DFT results

formula  symmetry  functional  largest atomic moment [μB]  magnetisation [T]  size of the spin polarisation at Fermi level [%]
yttrium gold telluride (Y4AuTe3)  Pm-3m  r2SCAN+rVV10  0.13  0.06  40